{"compound": "MnAl(101) surface", "space_group": "#141", "system": "6.6 Å thin film", "method": "PBEsol+SOC", "average DOS within approximately ±0.2 eV of the Fermi level [states/eV per atom]": 0.852, "largest local spin magnetic moment μ_spin [μB]": 3.410, "highest atom-resolved orbital moment mL in absolute value [μB]": 0.018}
{"compound": "Sc2Ir6B", "space_group": "Fm-3m", "method": "OFR2", "remark": "doubtful: it includes the strain energy of another functional's geometry", "formation energy from the elements [eV per atom]": -0.77}